First-principles data

Co3Cu (C2/m) by MACE-MPA-0 (machine-learned potential) → formation enthalpy 0.10 eV per atom
ordered WSe1.5Te0.5 (P3m1), at 4 GPa by rev-vdW-DF2 → electron effective mass 0.42 m₀